Formula; Space group; Case; Functional; Remark; ΔHf [eV/atom]
In3GaPAs3; Pmm2; -; WC; -; -0.2
CaLa2SnO6; #14; -; PBE; -; -2.7
LiAgCuSe2; C2/m; -; PBEsol; -; -0.2
NbP; P63/mmc; started as NiAs type; PET-OMAD-S (machine-learned potential); -; -1.0
NbTiAlC; #187; -; LDA; doubtful: it includes the strain energy of another functional's geometry; -0.7
Pb2TeS; #123; -; PBE; -; -0.2
SrPbH4; #187; -; WC; doubtful: it includes the strain energy of another functional's geometry; -0.2
Co2RuPtCu4; #99; -; SevenNet-0 (machine-learned potential); -; 0.1
V6SnGe; #187; -; PBEsol; -; -0.1
In2PAs; #160; -; PBE; -; -0.2
Ti4Co7Al6; #229; -; PBE; doubtful: it includes the strain energy of another functional's geometry; -0.4
Ta5VN6; #8; -; PBEsol; -; -1.3
TiBiFe2O6; #12; -; r2SCAN; "not the ground state; doubtful: it includes the strain energy of another functional's geometry"; -1.5
BaPtPb; #187; -; RPBE; doubtful: it includes the strain energy of another functional's geometry; -0.5
Ga3AlB2N6; #156; -; rev-vdW-DF2; -; -0.2
AlBNP; #156; -; rVV10; -; -0.1